PBEsol predicts that Sc2PdSi2(100) [P4/mbm] (film 6.3 angstroms in thickness) has a work function of 3.73 eV.

r2SCAN gives CoNi2Zn(10-10) [R-3m] (film 4.3 angstroms in thickness) a work function of 4.61 eV.

optPBE-vdW predicts that a two-dimensional (2D) nanosheet of VTe3 [P21/m] (1-layer-thick film) has a work function of 4.88 eV.

PBEsol predicts that NiCuSb2(10-10) [P-3m1] (film 14.0 angstroms in thickness) has a work function of 4.53 eV.

HSE06 predicts that the (11-20) surface of InVSe2 [P-6m2] (8.2 Å film) has a work function of 4.78 eV.

PBEsol predicts that ZrVAg(100) [P4/nmm] (film 10.7 angstroms in thickness) has a work function of 3.74 eV.

HSE06 predicts that the (100) surface of WCoNi2 [I4/mmm] (7.0 Å film) (remark: doubtful: the cells may be in different spin or electronic states, so their differences needn't come from the stated change) has a work function of 4.65 eV.

r2SCAN gives ScHfP2(110) [I41/amd] (film 5.5 angstroms in thickness) a work function of 3.95 eV.

PBEsol predicts that Pd6Au5Al(001) [Immm] (film 6.2 angstroms in thickness) has a work function of 5.30 eV.

HSE06 gives TiTaWRu(110) [P4mm] (film 13.3 angstroms in thickness) a work function of 4.60 eV.

LDA predicts that Y3Sc2(001) [C2/c] (film 4.1 angstroms in thickness) has a work function of 3.23 eV.

r2SCAN+D3(BJ) predicts that the (110) surface of Ti3AlO [Cmcm] (8.7 Å film) has a work function of 3.54 eV.